Calculated properties

Compound & Symmetry & Method & Result \\
\hline
Rb2KRhF6 & Fm-3m, no. 225 & r2SCAN & field gradient Vzz (Rb) 0.00 ×10²¹ V/m²; field gradient Vzz (K) 0.00 ×10²¹ V/m²; field gradient Vzz (Rh) 0.00 ×10²¹ V/m²; field gradient Vzz (F) 13.1 ×10²¹ V/m²; field gradient's asymmetry (F) 0.00 \\
Fe3In2S2 & R-3m, no. 166 & r2SCAN & field gradient Vzz (Fe) -3.53 ×10²¹ V/m²; field gradient's asymmetry (Fe) 0.34; field gradient Vzz (S) -1.65 ×10²¹ V/m²; field gradient's asymmetry (S) 0.00; quadrupole coupling size (S) 2.76 MHz; highest NQR line (S) 1.38 MHz \\
TiNi2P2 & P-3m1, no. 164 & r2SCAN & field gradient Vzz (Ti) -0.29 ×10²¹ V/m²; field gradient's asymmetry (Ti) 0.00; quadrupole coupling size (Ti) 1.73 MHz; highest NQR line (Ti) 0.371 MHz; field gradient Vzz (Ni) 2.79 ×10²¹ V/m²; field gradient's asymmetry (Ni) 0.00 \\
NiPd5Zn4 & P4/mmm, no. 123 & r2SCAN & field gradient Vzz (Ni) -8.93 ×10²¹ V/m²; field gradient's asymmetry (Ni) 0.00; quadrupole coupling size (Ni) 35.0 MHz; highest NQR line (Ni) 17.5 MHz \\
K4HfS4 & P-1 & r2SCAN+rVV10 & field gradient Vzz (Hf) 6.62 ×10²¹ V/m²; field gradient's asymmetry (Hf) 0.58; quadrupole coupling size (Hf) 539 MHz; highest NQR line (Hf) 112 MHz \\
MnAu4Sn & P4/mmm & r2SCAN & field gradient Vzz (Mn) -2.17 ×10²¹ V/m²; field gradient's asymmetry (Mn) 0.00; quadrupole coupling size (Mn) 17.3 MHz; highest NQR line (Mn) 5.19 MHz; field gradient Vzz (Sn) -6.92 ×10²¹ V/m²; field gradient's asymmetry (Sn) 0.00 \\
CaMn2Ga9 & P6/mmm, no. 191 & r2SCAN & field gradient Vzz (Ca) -0.80 ×10²¹ V/m²; field gradient's asymmetry (Ca) 0.00; quadrupole coupling size (Ca) 0.792 MHz; highest NQR line (Ca) 0.170 MHz; field gradient Vzz (Mn) 3.41 ×10²¹ V/m²; field gradient's asymmetry (Mn) 0.00 \\
Sr3Rh4As4 & I-43m, no. 217 & r2SCAN & field gradient Vzz (As) -8.22 ×10²¹ V/m²; field gradient's asymmetry (As) 0.00; quadrupole coupling size (As) 61.8 MHz; highest NQR line (As) 30.9 MHz \\
Li4GaF7 & F-43m, no. 216 & r2SCAN & field gradient Vzz (Li) 0.053 ×10²¹ V/m²; field gradient's asymmetry (Li) 0.00; quadrupole coupling size (Li) 0.051 MHz; highest NQR line (Li) 0.025 MHz; field gradient Vzz (Ga) 0.00 ×10²¹ V/m² \\
Fe4Co2SnSi & P-4m2, no. 115 & r2SCAN & field gradient Vzz (Co) 0.88 ×10²¹ V/m²; field gradient's asymmetry (Co) 0.34; quadrupole coupling size (Co) 8.94 MHz; highest NQR line (Co) 1.89 MHz; field gradient Vzz (Sn) -0.27 ×10²¹ V/m²; field gradient's asymmetry (Sn) 0.00 \\
BaMg2MnTe4 & Cmcm, no. 63 & r2SCAN+rVV10 & field gradient Vzz (Ba) -3.11 ×10²¹ V/m²; field gradient's asymmetry (Ba) 0.29; quadrupole coupling size (Ba) 17.8 MHz; highest NQR line (Ba) 9.01 MHz; field gradient Vzz (Mg) 0.39 ×10²¹ V/m²; field gradient's asymmetry (Mg) 0.41 \\
La8CoIr3 & R-3m, no. 166 & r2SCAN+rVV10 & field gradient Vzz (Co) -1.73 ×10²¹ V/m²; field gradient's asymmetry (Co) 0.00; quadrupole coupling size (Co) 17.6 MHz; highest NQR line (Co) 3.77 MHz \\
La6CoIn2 & C2/m, no. 12 & r2SCAN & field gradient Vzz (Co) 9.30 ×10²¹ V/m²; field gradient's asymmetry (Co) 0.00; quadrupole coupling size (Co) 94.5 MHz; highest NQR line (Co) 20.2 MHz; field gradient Vzz (In) 0.38 ×10²¹ V/m²; field gradient's asymmetry (In) 0.08 \\
copper niobate & P-1, no. 2 & r2SCAN+U & field gradient Vzz (Cu) -14.3 ×10²¹ V/m²; field gradient's asymmetry (Cu) 0.10; quadrupole coupling size (Cu) 75.9 MHz; highest NQR line (Cu) 38.0 MHz; field gradient Vzz (Nb) 8.44 ×10²¹ V/m²; field gradient's asymmetry (Nb) 0.81 \\
LiAgPuBr6 & P-31c & r2SCAN+U & field gradient Vzz (Li) -0.012 ×10²¹ V/m²; field gradient's asymmetry (Li) 0.00; quadrupole coupling size (Li) 0.012 MHz; highest NQR line (Li) 0.006 MHz; field gradient Vzz (Ag) -0.66 ×10²¹ V/m²; field gradient's asymmetry (Ag) 0.00 \\
CaCu2Ge2 & P4/nmm, no. 129 & r2SCAN & field gradient Vzz (Ca) 1.10 ×10²¹ V/m²; field gradient's asymmetry (Ca) 0.00; quadrupole coupling size (Ca) 1.09 MHz; highest NQR line (Ca) 0.233 MHz \\